Computed values

| Crystal | Symmetry | Functional | Average interband contribution to Im(ε) in the 800–2500 nm range |
|---|---|---|---|
| Sc2Pt3 | Fdd2 | r2SCAN meta-GGA | 36 |